First-principles data

formula & space group & functional & daylight transmittance of a 10 nm film [%] & spectral extent of optical hyperbolicity [eV] & interband ε$_{2}$ averaged over 800–2500 nm \\
\hline
C$_{20}$H$_{20}$F$_{6}$O$_{4}$PS$_{8}$ & P$\bar{1}$ & r²SCAN+rVV10 & 95 & 0.41 & 0.81 \\
LiMgPd2Al2 & P-3m1 & r2SCAN & 53 & 0.00 & 30 \\
hcp Au & P6$_{3}$/mmc & r2SCAN & 48 & 0.00 & 0.36 \\
Ba3AgO & C2/m & r²SCAN+rVV10 & 64 & 0.00 & 20 \\
BaAg$_{3}$ intermetallic & Pmmn & r2SCAN & 43 & 0.00 & 28 \\
Ca4Y3S8 & C2/m & r2SCAN & 93 & 0.34 & 0.08 \\
AuAs (gold arsenide) & P4$_{2}$/mmc & r2SCAN & 28 & 0.70 & 8.8 \\
K6InS4 & P63mc & r²SCAN+rVV10 & 94 & 0.14 & 4.4 \\
K(NH$_{3}$)$_{2}$S & C2/c & r²SCAN+rVV10 & 99 & 1.95 & 0.00 \\
BaLaCl$_{4}$ (barium lanthanum chloride) & C2/c & r²SCAN+rVV10 & 81 & 0.89 & 0.59 \\
TcO2F & Imma & r2SCAN & 72 & 0.20 & 5.0 \\
Fr$_{2}$YbF$_{4}$ (francium ytterbium fluoride) & I4/mmm & r2SCAN & 97 & 0.00 & 0.25 \\